Formula; Case; Method; Remark; Result
gaseous HfH; name: hafnium monohydride; binary-encounter-Bethe (BEB) theory on G0W0 levels//ωB97X-D3(BJ); not checked against measurements; "maximum total EI cross section 7.89 Å²; electron energy at the ionization cross section maximum 44 eV"
gaseous As(OEt); name: ethoxoarsenic; binary-encounter-Bethe (BEB) theory on G0W0 levels//ωB97X-D3(BJ); this method missed its lab check; maximum total EI cross section 11.6 Å²
gaseous SBr2; name: sulfur dibromide; binary-encounter-Bethe (BEB) theory on Hartree-Fock orbitals with an ωB97M-V threshold; this method missed its lab check; maximum total EI cross section 11.2 Å²
gaseous [LiF]2; name: lithium fluoride dimer; binary-encounter-Bethe (BEB) theory on Hartree-Fock orbitals with an ωB97M-V threshold; "this method missed its lab check; its ionization threshold is unsure"; maximum total EI cross section 4.93 Å²
gaseous BEtCl; name: chloro(ethyl)boron; binary-encounter-Bethe (BEB) theory on Hartree-Fock orbitals with an ωB97M-V threshold; this method missed its lab check; maximum total EI cross section 10.5 Å²
gaseous SiH2(NEtMe); name: (ethylmethylamido)dihydridosilicon; binary-encounter-Bethe (BEB) theory on Hartree-Fock orbitals with an ωB97M-V threshold; this method missed its lab check; maximum total EI cross section 14.3 Å²
gaseous ScCl; name: scandium monochloride; binary-encounter-Bethe (BEB) theory on G0W0 levels//ωB97X-D3(BJ); "not checked against measurements; a ground state's spin is unsure; spin-contaminated"; "maximum total EI cross section 8.80 Å²; electron energy at the ionization cross section maximum 59 eV"
gaseous TiMeF3; name: trifluoro(methyl)titanium; binary-encounter-Bethe (BEB) theory on G0W0 levels//ωB97X-D3(BJ); not checked against measurements; "maximum total EI cross section 9.69 Å²; electron energy at the ionization cross section maximum 102 eV"
gaseous PMe2(NCO); name: (isocyanato)dimethylphosphine; binary-encounter-Bethe (BEB) theory on Hartree-Fock orbitals with an ωB97M-V threshold; this method missed its lab check; maximum total EI cross section 12.8 Å²
gaseous InCl(NMe3); name: chloro(trimethylamine)indium; binary-encounter-Bethe (BEB) theory on Hartree-Fock orbitals with an ωB97M-V threshold; this method missed its lab check; maximum total EI cross section 17.7 Å²
gaseous RhCl(NH2); name: amidochlororhodium; binary-encounter-Bethe (BEB) theory on G0W0 levels//ωB97X-D3(BJ); "not checked against measurements; a ground state's spin is unsure"; "maximum total EI cross section 13.1 Å²; electron energy at the ionization cross section maximum 74 eV"
gaseous InMe(NHtBu); name: (tert-butylamido)(methyl)indium; binary-encounter-Bethe (BEB) theory on Hartree-Fock orbitals with an ωB97M-V threshold; this method missed its lab check; maximum total EI cross section 20.2 Å²
gaseous BMe2(SiMe3); name: dimethyl(trimethylsilyl)borane; binary-encounter-Bethe (BEB) theory on Hartree-Fock orbitals with an ωB97M-V threshold; this method missed its lab check; maximum total EI cross section 20.1 Å²
gaseous ZnClI; name: chloroiodozinc; binary-encounter-Bethe (BEB) theory on Hartree-Fock orbitals with an ωB97M-V threshold; this method missed its lab check; maximum total EI cross section 10.8 Å²
gaseous Ge(OEt); name: ethoxogermanium; binary-encounter-Bethe (BEB) theory on Hartree-Fock orbitals with an ωB97M-V threshold; this method missed its lab check; maximum total EI cross section 10.5 Å²
gaseous SnMe(NMe2)2; name: bis(dimethylamido)(methyl)tin; binary-encounter-Bethe (BEB) theory on Hartree-Fock orbitals with an ωB97M-V threshold; "this method missed its lab check; its ionization threshold is unsure"; maximum total EI cross section 22.6 Å²
gaseous ZrCpH; name: (cyclopentadienyl)hydridozirconium; binary-encounter-Bethe (BEB) theory on G0W0 levels//ωB97X-D3(BJ); not checked against measurements; "maximum total EI cross section 18.7 Å²; electron energy at the ionization cross section maximum 65 eV"
gaseous In(SH)2; name: bis(sulfanyl)indium; binary-encounter-Bethe (BEB) theory on G0W0 levels//ωB97X-D3(BJ); this method missed its lab check; maximum total EI cross section 13.3 Å²
gaseous Rh(EtCp)2; name: bis(ethylcyclopentadienyl)rhodium; binary-encounter-Bethe (BEB) theory on G0W0 levels//ωB97X-D3(BJ); not checked against measurements; "maximum total EI cross section 45.0 Å²; electron energy at the ionization cross section maximum 70 eV"
gaseous InMeI; name: iodo(methyl)indium; binary-encounter-Bethe (BEB) theory on G0W0 levels//ωB97X-D3(BJ); this method missed its lab check; maximum total EI cross section 13.8 Å²
gaseous BMe2(dmp); name: (3-dimethylaminopropyl)dimethylborane; binary-encounter-Bethe (BEB) theory on G0W0 levels//ωB97X-D3(BJ); this method missed its lab check; maximum total EI cross section 26.1 Å²
gaseous MgH(NiPr2); name: (diisopropylamido)hydridomagnesium; binary-encounter-Bethe (BEB) theory on Hartree-Fock orbitals with an ωB97M-V threshold; this method missed its lab check; maximum total EI cross section 21.4 Å²
gaseous RhHCl; name: chlorohydridorhodium; binary-encounter-Bethe (BEB) theory on G0W0 levels//ωB97X-D3(BJ); not checked against measurements; "maximum total EI cross section 10.7 Å²; electron energy at the ionization cross section maximum 72 eV"
gaseous Pt(OAc)2; name: bis(acetato)platinum; binary-encounter-Bethe (BEB) theory on G0W0 levels//ωB97X-D3(BJ); not checked against measurements; "maximum total EI cross section 22.7 Å²; electron energy at the ionization cross section maximum 84 eV"